Q: What does GGA-PBE give for Hf₂N₂O (space group Cm) (+6.75% shear strain between [010] and [100])?
A: The mean electron mass is 1.19 m_e.